Computed values

Al2Ba2Zn (010) surface [Immm], 13.7 Å thick film; PBEsol; surface energy γ: 0.71 J m⁻²
ordered GaP0.5Sb0.5 (110) surface [I-42d], 12.3 Å thick film; PBEsol; surface energy γ: 0.69 J m⁻²
CoNi3Pt3 (11-20) surface [R3m], 4.0 Å thick film; GAM (remark: doubtful: it includes the strain energy of another functional's geometry); surface energy γ: 1.87 J m⁻²
Ba2O (100) surface [P4/nmm], 10.1 Å thick film; HSE06 (remark: doubtful: it includes the strain energy of another functional's geometry); surface energy γ: 0.24 J m⁻²
rubidium bisulfide (010) surface [P2_1/m], 10.1 Å thick film; PBEsol; surface energy γ: 0.20 J m⁻²
AuMg4PtRh2 (10-10) surface [R-3m], 3.8 Å thick film; r2SCAN+SOC (remark: doubtful: it includes the strain energy of another functional's geometry); surface energy γ: 1.65 J m⁻²
FeB4 [P63/mmc], (10-10) surface, 4.9 Å film; HSE06 (remark: doubtful: it includes the strain energy of another functional's geometry); surface energy γ: 1.66 J m⁻²
CsRbOsO4 [I-4], (100) surface, 16.6 Å film; r²SCAN; surface energy γ: 0.18 J m⁻²
C2InSnY4 (11-20) surface [P-6m2], 7.1 Å thick film; HSE06 (remark: doubtful: it includes the strain energy of another functional's geometry); surface energy γ: 1.13 J m⁻²
Cu2SnTe3 (010) surface [Imm2], 12.9 Å thick film; r2SCAN+SOC; surface energy γ: 0.30 J m⁻²
Ca3Mg2Al7 [C2/m], (100) surface, 13.8 Å film; LDA (remark: doubtful: it includes the strain energy of another functional's geometry); surface energy γ: 0.96 J m⁻²
CuGeHf2 (010) surface [P2_1/m], 3.7 Å thick film; PBEsol; surface energy γ: 2.13 J m⁻²